Computed values

We ran MACE-MPA-0 (machine-learned potential) on the (100) surface of HgZnSe2 (space group Pna21) (14.3 Å film) and found that its surface energy is 0.18 J/m2.